Simulation summary

Formula & System & Functional & Remark & Quadrupole coupling C_Q of ⁷¹Ga [MHz] \\
\hline
a-InGaZnO4 (cooling rate 3 K/ps) & Ga atom (bonded to 5 O; 2.37 Å from the defect) at an O vacancy holding two H (charge +2; as one H on metal and a hydroxyl; the missing O was bonded to 3 In and 1 Zn; nearest metals In at 2.1 Å, In at 2.1 Å, In at 2.6 Å, Zn at 2.7 Å and Ga at 3.2 Å) & LAK on r²SCAN geometries & such values missed their lab check; a learned potential made the glass & -9.6 \\